crystal & space group & case & method & remark & result \\
\hline
β-Si3N4(0001) with NH2 and NH coverages of 6.0 and 6.0 nm⁻² & - & band of the antisymmetric deformation of CH3 bonded to C (4 modes per cell) at the reacting site after the step Ru(dmbd)(CO)3 → Ru(dmbd)(CO)2* + CO (dmbd = 2,3-dimethylbutadiene), 1.5 nm² supercell & rev-vdW-DF2 & such values missed their lab check in r2SCAN+rVV10; the product may have lower forms & intensity-weighted mean harmonic frequency 1428 cm⁻¹ \\
monoclinic ZrO2 & P21/c & Be on Zr's site, net spin 1 μB at charge -1 and 0 μB at charge -2 & r2SCAN & it has rearranged away from the named sites; one charge is never the lowest (negative U); such energies were too low in their lab check & vertical emission energy for radiative electron capture at charge state -1 2.62 eV \\
H interstitial defect in amorphous SnO2 & - & simulation cell of 156 atoms, sample ID 6, Fermi level at the conduction band bottom, energies vs. ½H2 & HSE06 (relaxed in HSE06) & a learned potential made the glass; not checked against measurements & formation energy of the most favorable site in the +1 charge state -1.91 eV; energy of formation at the most favourable site (charge -1, only the hydride included at -1) 0.36 eV; energy of formation at the most favourable site as a hydroxyl group with two neighbouring trapped electrons (charge -1) -0.92 eV \\
F-43m BP host with selenium incorporated at 1.56% of the phosphorus lattice positions (6.7×10²⁰ cm⁻³) & - & neutral dopants arranged periodically, fixed undoped r2SCAN cell, without spin-orbit interaction & HSE06 on r2SCAN geometries & this method missed its lab check & Fermi level with the valence band maximum set to zero 2.120 eV; optical effective mass of electrons m*_opt 0.377 m_0; unscreened plasma energy ħω_p 1.56 eV \\